According to TASK, interstitial H near the interface of pseudomorphic Si on Si0.75Ge0.25(001) (8.2 Å into the Si0.75Ge0.25 from interface 1, bonded to 2 Si at charge +1, bonded to 1 Si at charge -1) (remark: one site in one model; the same calculation in HSE06 missed its lab check) has a trap energy E$_{T}$ − E$_{V}$ for the +1/-1 transition, with respect to the Si$_{0.75}$Ge$_{0.25}$ valence band of 0.41 eV.

According to r2SCAN + T-matrix and Boltzmann transport, phosphorus at the nitrogen position ($\mathrm{P_{N}}$) in beta-Si$_{3}$N$_{4}$ in P6$_{3}$/m, hexagonal (6h N site, charge +1, 1 unpaired electron, no free-carrier scattering, 1e20 defects/cm³, averaged over directions) (remark: this method missed its lab check on dopants that give free carriers; the defect's scattering is probably a little low; leaves out scattering by the defect's spin or reorientation; this method makes the pure crystal's conductivity far too high) has a 1/κ$_{defective}$ − 1/κ$_{pristine}$ at 300 K of 8.0 m K/kW.

According to transition-state theory on optB88-vdW//r2SCAN+rVV10, aniline adsorbed on methylated a-SiO$_{2}$ (SiOCH model) with 2.8 Si-CH$_{3}$ and 1.4 OH per nm² (1.45 nm² cell) (remark: not checked against measurements; one patch of a glass that a learned potential made; the slab may have a lower form) has an E$_{a}$(molecular desorption, 250 °C) in the Arrhenius rate law of 1.02 eV, a lg(k$_{des}$/s⁻¹), molecular desorption, T = 150 °C of 5.4, a lg(k$_{des}$/s⁻¹), molecular desorption, T = 250 °C of 7.8, a lg(k$_{des}$/s⁻¹), molecular desorption, T = 350 °C of 9.3 and a lg(k$_{des}$/s⁻¹), molecular desorption, T = 450 °C of 10.4.

According to DFT (r2SCAN), Cl_O in amorphous In-Ga-Zn-O (In:Ga:Zn = 2:3:1) (charge +1, as a chloride ion, with Cl bonded to Ga at 2.27 Å, Zn at 2.40 Å, In at 2.62 Å) (remark: a learned potential made the glass) has a highest harmonic vibrational frequency of the defect atoms (host fixed) of 357 cm-1 and a Bader charge on that Cl atom of -0.63 e.

According to r2SCAN+rVV10, the (201) surface of antipolar orthorhombic (Pbca) Hf0.5Zr0.5O2 (long axis a, with water at a chemical potential of -1.5 eV from a free molecule's energy at 0 K, lowest termination found) (remark: not checked against measurements) has a surface energy of 1.88 J/m² and a water coverage of 0 H2O per nm².

At the LAK on r2SCAN geometries level, an In atom (bonded to 5 O; 2.74 Å from the defect) at interstitial H (charge -1; as a hydroxyl; nearest metals Ga at 2.3 Å, In at 2.7 Å, In at 2.7 Å, Zn at 3.1 Å and In at 3.2 Å) in amorphous In-Ga-Zn oxide (In:Ga:Zn = 3:1:2) (remark: such values missed their lab check, which had only other elements; a learned potential made the glass; metals trap two of the electrons, and in HSE06 such forms are almost never as stable as charge +1; includes a lasting rearrangement of the glass) shows a quadrupole coupling constant C_Q of ¹¹⁵In of -190 MHz.

At the harmonic transition-state theory on optB88-vdW//rev-vdW-DF2 level, the reaction Ni(tmeda)Cl2* → NiCl2* + tmeda* on Ni/Si-terminated NiSi(111) (tmeda: tetramethylethylenediamine) (remark: the same calculation in rev-vdW-DF2 missed its lab check on barriers; the path may rise further; it probably has a faster way to split; only an estimate, as no saddle converged) shows a log10 of the rate constant of the forward reaction in s⁻¹ at 200 °C of 8.5, a log10 of the rate constant of the forward reaction in s⁻¹ at 300 °C of 9.1, a log10 of the rate constant of the forward reaction in s⁻¹ at 400 °C of 9.6, a common logarithm of the rate constant of the back reaction in s⁻¹ per site, at 300 °C and unit coverages of -2.1 and a common logarithm of the reaction probability per molecule striking the surface from the gas at 300 °C of 0.0.

According to r2SCAN+rVV10, the reaction Cl* + H* → HCl(g) (recombinative desorption) at two neighbouring atoms of a step's edge (C-Cl and C-H) on otherwise H-terminated 4H-SiC(0001) with bilayer steps (2.62 nm² cell) (remark: not checked against measurements) has a reaction energy to the separated products of 2.96 eV.

At the HSE06 on r2SCAN geometries level, an In atom (bonded to 6 O; 2.76 Å from the defect) at interstitial H (charge -1; as H on metal; nearest metals In at 1.8 Å, In at 2.1 Å, In at 2.8 Å, In at 2.8 Å and In at 2.8 Å) in amorphous In-Ga-Zn oxide (In:Ga:Zn = 10:1:1) (remark: such values missed their lab check, which had only other elements; a learned potential made the glass; usually not the lowest form at this charge) shows a quadrupole coupling constant C_Q of ¹¹⁵In of 174 MHz.

According to CCSD(T)//ωB97X-D3(BJ), the gas-phase dissociative electron attachment e⁻ + In(allyl)Me → In(allyl)⁻ + CH3 (remark: not checked against measurements) has a minimum energy thermochemically required for the reaction at 0 K of 0.61 eV.

According to rev-vdW-DF2, CH$_{2}$C adsorbed on the Si-terminated NbSi$_{2}$(10$\bar{1}$2) surface (remark: this method missed its lab check) has a formation energy relative to CH$_{4}$(g) and H$_{2}$(g) of 1.81 eV.

According to PBEsol ΔSCF on HSE06 geometries, a Hf atom (bonded to 7 O at 2.08 to 2.33 Å; 5.7 Å into the amorphous HfO2 from the interface) in a stack of amorphous HfO2 on amorphous InGaZnO4 (remark: atoms' shifts narrowly missed their lab check; one small model of the interface; the frozen core made Hf's shifts 21% too large in test molecules) has a Hf 4f XPS peak shift towards higher binding energy from the average position inside the amorphous HfO$_{2}$ of 0.18 eV, a Hf 4f binding-energy shift in the initial-state approximation, referenced to the mean line inside the amorphous HfO$_{2}$ layer of 0.20 eV and a final-state contribution to the Hf 4f core-level shift relative to the mean line inside the amorphous HfO$_{2}$ of -0.02 eV.

At the PBE0-D3(BJ)//ωB97X-D3(BJ) level, the gas-phase dissociative ionization e⁻ + PH2(OiPr) → PH(OiPr)⁺ + H + 2 e⁻ (remark: not checked against measurements) shows a minimum energy thermochemically required for the reaction at 0 K of 10.80 eV.

At the HISS level, an interstitial H atom near the interface of a SiO$_{2}$ layer on Si(110) (7.7 Å into the Si from interface 1, bonded to 2 Si at charge +1, bonded to 1 Si at charge -1) (remark: one site in one model; a metastable level in HSE06; the same calculation in HSE06 missed its lab check) shows a trap energy E$_{T}$ − E$_{V}$ for the +1/0 transition, referenced to the Si valence band of 1.23 eV and a trap energy E$_{T}$ − E$_{V}$ for the 0/-1 transition, referenced to the Si valence band of 0.90 eV.

At the transition-state theory on r2SCAN+rVV10 level, the reaction Hf(MeCp)2Me(OMe) → C14H19HfO* + H* (by C-H scission; Hf(MeCp)2Me(OMe) = methoxo(methyl)bis(methylcyclopentadienyl)hafnium) at a full inhibitor layer of acetylacetone (enol) (bound by Hacac → C5H7O2* + ½ H2; 2.5 per nm²) on bare (0001) face of ruthenium (1.57 nm² cell, gas at 10 Pa) (remark: not checked against measurements; assumes that the H is carried off; with estimated vibrations) shows a common logarithm of the net per-site reaction rate in s⁻¹ at 150 °C, competition from other reactions ignored of -10.8, a common logarithm of the net per-site reaction rate in s⁻¹ at 250 °C, competition from other reactions ignored of -9.6 and a common logarithm of the net per-site reaction rate in s⁻¹ at 350 °C, competition from other reactions ignored of -8.7.

According to LC-ωPBE-D3(BJ)/SMD//B3LYP-D4 with no outer waters, the aqueous conversion of [Ru(C2H3O2)(H2O)5]⁺ (octahedral, singlet, ligand bound by 1 carboxyl O) to [Ru(C2H3O2)(H2O)4]⁺ (octahedral, singlet, ligand bound by 2 carboxyl O) (balanced by liquid water; ligand, in any protonation state: acetate) (remark: not checked against measurements) has a standard Gibbs free energy change at 25 °C of 13.7 kJ mol⁻¹.